DFT results

Q: What does r²SCAN give for N substituting for O near the a-HfO2/a-In3GaZn2O8 interface (2.6 Å from interface 1 in a-In3GaZn2O8, coordinated by 3 In and 1 Zn) (remark: one site in one model; shallow levels aren't counted; includes a wider rearrangement of the stack; a more oxidized form may be more stable; its depth differs with its charge)?
A: The equilibrium charge state for E_F = E_VBM of a-In3GaZn2O8 is 5 e and the defect charge state with the Fermi level at the conduction band edge of amorphous In3GaZn2O8 is -1 e.